DFT results

the aqueous equilibrium [Au(C2H8N2)(H2O)2]³⁺ ⇌ [Au(C2H8N2)(OH)(H2O)]²⁺ + H⁺, ligand, in any protonation state: ethylenediamine | r²SCAN-D4/SMD//B3LYP-D4 with no outer waters and a literature proton hydration energy (remark: the same calculation in ωB97M-V/SMD missed its lab check; the method's mean absolute error on like measurements is 4.0 log units) | −log₁₀ Ka (T = 25 °C): -10.7
intermediate species in the vapor-phase ligand exchange of RhCl(CO)₂ with GeH₄ producing RhH(CO)₂ and GeH₃Cl, S = 0, has the new Rh–H bond and the Rh–Cl bond to be cleaved, lacks the other reacting bonds | ωB97M-V//ωB97X-D3(BJ) (remark: not checked against measurements) | relative enthalpy at 298 K (vs. separated reactants): -79.9 kJ mol⁻¹
single Zr adatom at a square-microfacet (A-type) step on the Pt(111) surface | transition-state theory on PBEsol (remark: the same calculation in r2SCAN+rVV10 missed its lab check on barriers; the adatom is metastable, as it's lower once it enters or rearranges the surface) | terrace diffusion hop rate per path at 25 °C: 3.8e+09 s⁻¹ | terrace diffusion hop rate per path at 100 °C: 1.5e+10 s⁻¹ | terrace diffusion hop rate per path at 250 °C: 6.7e+10 s⁻¹
the transition state of the gas-phase abstraction Ga(C2H5)3 + NH2 → Ga(CH3CH)(C2H5)2 + NH3, doublet path | ωB97X-D3(BJ) | r(C–H) for the bond being broken: 1.37 Å | C-H Mayer bond order (breaking bond): 0.51 | length of the developing nitrogen–hydrogen bond: 1.38 Å | MBO of the forming N–H bond: 0.36